| Formula | Space group | experimental value | Functional | Spin magnetic moment μS on the vanadium atom [μ_B] |
|---|---|---|---|---|
| Magnéli phase V₄O₇ | - | - | PBE+D3 | 1.24 |
| BaV6O11 | P63/mmc | - | MS2 | 1.41 |
| A15 SnV₃ | - | - | LDA | 0.00 |
| V₂CAs MAX phase | - | - | r2SCAN+D4 | 0.00 |
| α-IrV | Cmmm | - | vdW-DF2 | 0.00 |
| orthorhombic V₄KO₁₀ | Cmcm | - | PBE+U | 0.30 |
| VOCl | Pmmn | ordered moment 1.48 μB (orthorhombic, for V, 4 K) | optB88-vdW | 1.47 |
| CdI2-type VCl₂ | P3̄m1 | - | optB88-vdW | 2.33 |
| cubic V₄GaSe₈ | - | - | PBE+U | 1.89 |
| tetragonal V₅Ge₃ | I4/mcm | - | PBE0 | 1.87 |
| rhombohedral VCl₃ | R3̄ | - | r2SCAN+D3 | 1.72 |
| monoclinic V₂NaO₄ | C2/c | - | r²SCAN | 1.15 |